First-principles data

Formula & Symmetry & System & observed & Functional & Result \\
\hline
GaGe4Ni2Y4 & C2/m, no. 12 & - & - & DFT-r2SCAN & net spin moment 0.00 μB/atom \\
Ti16V7SiO40 & P-1 & - & - & r²SCAN+U & net spin moment 0.36 μB/atom \\
BeCoCuSi & F-43m, no. 216 & - & - & DFT-r2SCAN & compression modulus 190 GPa \\
InPO4 & I41/amd & - & InPO4 (orthorhombic, Cmcm): band gap = 4.5 eV & DFT-HSE06 & calculated minimum vertical gap between the valence and conduction bands 5.25 eV; calculated band gap in the presence of spin-orbit coupling 5.24 eV \\
HHgTi2 & P4/nmm, no. 129 & - & - & DFT-r2SCAN & modulus of elasticity in shear 37 GPa; Young's modulus E 101 GPa \\
GeO6TiZr & P321, no. 150 & - & - & a learned potential, on slabs that it relaxed and DFT didn't & Wulff-averaged surface energy from slabs optimized by a machine learning interatomic potential without DFT relaxation 1.55 J m-2; area fraction of the dominant facet family in the Wulff shape (MLIP-relaxed slabs, no DFT relaxation) 51 %; equilibrium crystal shape (ECS) flatness (slabs relaxed by ML potential, not DFT) 1; elongation of the equilibrium crystal shape from slabs relaxed with a machine-learned potential rather than DFT 1.09; Wulff shape sphericity (MLIP-relaxed slabs, no DFT relaxation) 0.95 \\
Zn6In5GaAs6Te6 & Pmm2 & (110) surface & - & r²SCAN+rVV10 & surface energy 0.90 J m-2 \\
BeTe & P63mc & - & - & DFT-r2SCAN & E_f -0.46 eV/atom \\
AlCe4O16Si3 & P-4m2, no. 115 & - & - & DFT-HSE06 & calculated band gap E_g 0.00 eV \\
Ni3Be2 & P4/mmm & - & - & DFT-r2SCAN & volume 9.0 A^3/atom \\
Ca3CdO4 & C2/m, no. 12 & - & - & DFT-HSE06 & volume 13.6 A^3/atom \\
C41Si39 & P-4, no. 81 & - & - & DFT-HSE06 & calculated band gap E_g 2.22 eV \\